ZnGe [C2/m]; HSEsol; computed band gap: 0.00 eV
Ba2MnTeO6 [Fm-3m], +1.5% biaxial strain in the (001) plane, other dimensions held; PBE0 (remark: not the ground state); computed band gap: 2.98 eV